Simulation summary

| crystal | space group | system | functional | remark | substitutional energy [eV] |
|---|---|---|---|---|---|
| In5GaN6 | R3 | P substituting for N (site 4 of 4), 1 in 12 | PBEsol | - | 0.74 |
| Bi2Si3O9 | P6_3/m | H replacing O (next to 2 Si), site fraction 1/18 | PBEsol | - | 6.44 |
| ScPd5As | P4/mmm | Si replacing As, site fraction 1/4 | r2SCAN | - | -0.79 |
| gallium monosulfide | R-3m | Te replacing S, site fraction 1/26 | PET-MAD-S 1.6 (machine-learned potential) | doubtful: it includes the strain energy of another functional's geometry | 1.00 |
| AgGaSe2 | P-4m2 | Al substituting for Ga, 1 in 8 | PBEsol | - | -0.63 |
| B2NP | Pmc2_1 | S replacing P, site fraction 1/16 | r²SCAN+SOC | doubtful: the cell isn't fully relaxed | 1.65 |
| Ti2Ir2Co2ZnIn | P-4m2 | Sn replacing In, site fraction 1/4 | r2SCAN | - | -0.36 |
| Ga3Al5P5As3 | Cm | Cd replacing Ga (site 3 of 3), site fraction 1/6 | PBEsol | - | 1.38 |
| MoSi2-type Ti2Pd | I4/mmm | W replacing Ti, site fraction 1/18 | SCAN+rVV10 | doubtful: it includes the strain energy of another functional's geometry | 1.39 |
| purple plague (AuAl2) | Fm-3m | Nb substituting for Au, 1 in 8 | LDA | doubtful: it includes the strain energy of another functional's geometry | 3.31 |
| BaAu2GaSi | Cmme | Pd substituting for Au (4-fold site), 1 in 12 | r²SCAN+rVV10 | - | -0.49 |
| gamma-Nb4N3 | - | Re replacing Nb (5-fold site), site fraction 1/20 | MS-B86bl | doubtful: it includes the strain energy of another functional's geometry | 3.07 |
| CuInSiSe4 | I-4 | Ga replacing Si, site fraction 1/5 | r2SCAN | - | 0.20 |
| WMoPtAl9 | P312 | Zn replacing Al (site 4 of 4), site fraction 1/27 | BEEF-vdW | - | 0.25 |
| HfTiAsP | P-3m1 | Sb replacing As, site fraction 1/8 | PBEsol | - | 1.00 |
| Na2TlSbI6 | R3 | Ag replacing Na (site 1 of 2), site fraction 1/8 | HSE06 | doubtful: it includes the strain energy of another functional's geometry | 2.16 |
| YAgAl | P31m | Ni replacing Ag (next to 6 Al and 3 Y), site fraction 1/9 | LDA | doubtful: it includes the strain energy of another functional's geometry | -0.47 |
| Al3P2As | Cmc2_1 | Pb replacing Al (site 2 of 3), site fraction 1/36 | PBEsol | - | 2.28 |
| Ru2IrCuAl2 | P4/mmm | Mo substituting for Ru, 1 in 8 | SevenNet-0 (machine-learned potential) | - | -0.28 |
| NiSeS | P2_13 | Pd replacing Ni, site fraction 1/8 | PET-OMat-S (machine-learned potential) | - | 0.11 |
| Y3Pd2 | R-3 | Hf substituting for Y (10-fold site), 1 in 18 | HSE06 | - | 0.80 |
| Ti3Ru2Cu | P4/mmm | Au replacing Cu, site fraction 1/4 | PBEsol | - | -0.50 |
| Pt3Ge2 | Cmcm | Ta replacing Ge (7-fold site), site fraction 1/12 | LDA | doubtful: it includes the strain energy of another functional's geometry | 0.72 |
| Mg2Pd3Cu3 | Pmmm | Zn replacing Cu (next to 4 Cu, 4 Mg and 4 Pd), site fraction 1/12 | MACE-MPA-0 (machine-learned potential) | - | -0.27 |
| MoSeTe | Imm2 | S replacing Se (site 2 of 2), site fraction 1/8 | LDA | doubtful: it includes the strain energy of another functional's geometry | -0.61 |
| Pd9Al2Bi | P4/mmm | Cu replacing Pd (site 1 of 4), site fraction 1/36 | HSE06 | - | 0.48 |
| HfGe2Si3N8 | R-3m | Sn replacing Si, site fraction 1/6 | PBEsol | doubtful: two programs disagree under PBEsol | 3.76 |
| Cu3NbS3Se | R3m | Co replacing Cu, site fraction 1/12 | TM | doubtful: it includes the strain energy of another functional's geometry | 0.34 |
| dizinc stannate | Cmmm | S replacing O (3-fold site), site fraction 1/16 | r2SCAN | - | 3.05 |
| cadmium carbodiimide | R-3m | Mn replacing Cd, site fraction 1/13 | PET-OMat-S (machine-learned potential) | - | -0.32 |
| fluorite-type PtSn2 | Fm-3m | Ca replacing Pt, site fraction 1/8 | r²SCAN+D3(BJ)-ATM | doubtful | 2.60 |
| D022 TaPd3 | I4/mmm | Re replacing Pd (site 1 of 2), site fraction 1/27 | r2SCAN | - | 1.50 |